Simulation summary

chlorine substituting for oxygen in amorphous indium gallium zinc oxide (In:Ga:Zn = 1:3:2), charge +1, as a chloride ion, with Cl bonded to Zn at 2.27 Å, Zn at 2.55 Å, Ga at 2.59 Å, In at 2.87 Å by r²SCAN (remark: a learned potential made the glass) → harmonic wavenumber of the highest localised defect vibration (host immobilised) 313 1/cm, Bader charge q_Bader of that Cl -0.65 e
interstitial chlorine in amorphous gallium zinc oxide (Ga:Zn = 1:1), charge -1, as a chloride ion, with Cl bonded to Zn at 2.19 Å, Zn at 2.84 Å by r²SCAN (remark: a learned potential made the glass) → harmonic wavenumber of the highest localised defect vibration (host immobilised) 302 1/cm, Bader charge q_Bader of that Cl -0.66 e
low-density a-InGaZnO₄ (5.53 g/cm³) with interstitial Cl, charge -1, as a chloride ion, with Cl bonded to Zn at 2.24 Å, Zn at 2.36 Å by r²SCAN (remark: a learned potential made the glass) → harmonic wavenumber of the highest localised defect vibration (host immobilised) 266 1/cm, Bader charge q_Bader of that Cl -0.63 e
nitrogen substituting for oxygen in amorphous indium gallium zinc oxide (In:Ga:Zn = 4:1:1), charge -1, as a nitride ion, with N bonded to Ga at 1.87 Å, Ga at 1.88 Å, In at 2.12 Å by r²SCAN (remark: a learned potential made the glass) → harmonic wavenumber of the highest localised defect vibration (host immobilised) 724 1/cm, Bader charge q_Bader of that N -1.58 e